Calculated properties

## Cu3Au3Ag2In6Sn2 (Fmm2)
r2SCAN results
heat of formation: -0.04 eV/atom

## Bi2CsKPb2 (Cm, #8), Bi-site As, 1 of 12 replaced
r²SCAN+rVV10 results
density of states within about 0.4 eV of the Fermi energy: 0.096 states/eV per atom

## AgAsLa2 (Cmcm, #63)
PBEsol results
heat of formation: -0.78 eV/atom

## Mg6CoSn2 (P-62m), Cu substituting for Mg (13-fold site), 1 in 18
r2SCAN results
density of states within about 0.4 eV of the Fermi energy: 0.405 states/eV per atom

## PtZn3 (I4/mmm, #139), (100) surface, 3.8 Å thick film
r2SCAN results
work function: 4.17 eV

## Ca2Ni9Sr (R-3m, #166)
r2SCAN results
volumetric mass density: 6.606 g/cc
nearest-neighbor distance averaged over all atoms: 2.541 angstrom
unit cell dimension a: 5.021 angstrom
length of lattice vector c: 24.04 angstrom
average distance from Ca to its 16 nearest neighbors: 3.014 angstrom
average distance from Sr to its 16 nearest neighbors: 3.075 angstrom

## Mo2Ta3W (P4/mmm, #123)
r²SCAN+SOC results
density of states within about 0.2 eV of the Fermi energy: 0.698 states/eV per atom

## Br6K2V (Fm-3m, #225), (111) surface, 17.6 Å thick film
BEEF-vdW results
density of states within about 0.2 eV of the Fermi energy: 0.618 states/eV per atom
spin polarization ratio near the Fermi energy: 99.99 %
maximum local spin moment: 1.116 Bohr magnetons

## Ba5O14V5 (P-3m1, #164)
PBEsol+SOC results
density of states within about 0.4 eV of the Fermi energy: 0.380 states/eV per atom
maximum local spin moment: 1.686 Bohr magnetons
largest absolute orbital contribution to an atom's magnetic moment: 0.035 Bohr magnetons

## CuSnTi2 (P4/mmm, #123)
HSE06 results
density of states within about 0.4 eV of the Fermi energy: 0.703 states/eV per atom

## Ca2LaY (P4mm, #99), (110) surface, 10.5 Å thick film
r²SCAN+SOC results
density of states within about 0.2 eV of the Fermi energy: 1.359 states/eV per atom

## GaNiV (I4mm, #107)
PBEsol results
density of states within about 0.4 eV of the Fermi energy: 0.753 states/eV per atom

## Mo3S2Se4 (Cm, #8), two-dimensional (2D) nanosheet, number of layers: 2
r2SCAN results
remark: doubtful
conduction band minimum below the vacuum level: 3.88 eV

## Sb3ScSe4Te2 (Pm, #6)
rVV10 results
heat of formation: -0.56 eV/atom

## SbTe (P-3m1, #164), Sb-site Li (site 2 of 3), 16.7% Li substitution
LDA (VWN) results
theoretical ε(lowest unoccupied) − ε(highest occupied): 0.000 eV

## GeScZr (P4/nmm, #129), (001) surface, 15.0 Å thick film
r2SCAN results
nearest-neighbor distance averaged over all atoms: 2.866 angstrom
height difference between the highest and lowest nuclei in the film: 12.62 angstrom
minimum interatomic distance: 2.812 angstrom